Calculated properties

W2B3 (Imm2), (013) surface / r2SCAN / surface formation energy: 2.39 J/m²
ordered Hf0.5Ti0.5O2 (P-42_1m, tetragonal) / derived from HSE06, and from the study of self-trapping (r2SCAN, with the carrier's self-interaction removed), with any spin-orbit correction / theoretical E_g (incl. any SOC shift) − small electron polaron level depth: 2.54 eV
La8GaAl7O24 (R-3) / HSE06 / high-frequency relative permittivity: 4.18 / minimum optical phonon frequency at q = 0: 38 1/cm / frequency of the highest optical mode at the Γ point (LO–TO splitting included): 770 1/cm
LaCeN2 (R-3m, rhombohedral) / r2SCAN / G-modulus: 73 GPa / E: 183 GPa
Hf5CuSb3 (P63/mcm), (10-10) surface / RPBE (remark: on (10−10), next to Hf) / DFT-RPBE H2O dissociation barrier relative to the adsorbed molecule: 0.44 eV / H2O dissociation TS energy (RPBE): -0.05 eV / final-state energy E_FS for H2O dissociation (adjacent fragments, RPBE): -2.34 eV
LiZr2(PO4)3 (P21/c) / r2SCAN+rVV10 / bulk modulus K: 69 GPa
YSb3Te6 (R3m, rhombohedral) / HSE06 / theoretical band gap: 0.69 eV
rock-salt LaTe / PBEsol / surface energy of the most stable facet and termination: 0.47 J/m² / work function Φ for the most stable facet and termination: 3.03 eV
NaSi2N3(110) surface (Cmc2_1, orthorhombic) / r2SCAN+rVV10 / ionisation energy: 4.57 eV
Cd3BeTe4 (P-43m, cubic) / r2SCAN+rVV10 / theoretical min. direct gap: 1.70 eV
Zr3Ti2Ge3 (P63/mcm) / r2SCAN / average volume per atom: 18.1 A^3/atom
InNbTeO5(TeO3) (Pca2_1, orthorhombic), (001) slab / r2SCAN+rVV10 / surface formation energy: 1.03 J/m²
SrPdGa3 (Cmcm) / r2SCAN+rVV10 / bulk modulus K: 78 GPa
Ti3Tc(001) surface (Immm, orthorhombic) / r2SCAN / surface formation energy: 2.44 J/m²
Ca2V2O7(100) surface (P-1, triclinic) / r2SCAN / H2O adsorption energy: -0.98 eV
TiSn15Te16 (Im-3m) / HSE06 / theoretical band gap: 0.00 eV